Mo₃W₆Nb₂ (space group #12), (110) surface, 4.4 Å film / DFT-PBEsol / vacuum work function 4.36 eV
ScPtSn, (10-10) film, about 8 Å thick, with Ni for the outermost Pt / DFT-PBEsol / vacuum work function 4.65 eV
Nb2Rh (space group I4/mcm), (100) surface, 12.4 Å film / hybrid DFT (HSE06) / vacuum work function 3.79 eV
ZnSe (zinc monoselenide) (space group #136), (110) surface, 12.1 Å film / DFT-PBEsol (remark: doubtful: the cell's symmetry or starting geometry may have kept it from a lower structure) / vacuum work function 4.84 eV; vs experiment: ZnSe (F-43m): work function = 4.84 eV
LaC₈ (space group #191), (101̄1) surface, 9.5 Å film / DFT (LDA) / vacuum work function 2.35 eV
Au₄HfMg₃ (space group #123), (110) surface, 6.9 Å film / DFT (r2SCAN) / vacuum work function 3.96 eV
Sn₄AuPd₆Cu (space group #164), (101̄0) surface, 7.8 Å film / DFT-PBEsol / vacuum work function 4.55 eV
V (vanadium metal) (space group #223), (001) surface, 8.9 Å film / DFT (LDA) / vacuum work function 4.50 eV; vs experiment: V (bcc, Im-3m): work function = 4.3 eV (photoelectric emission)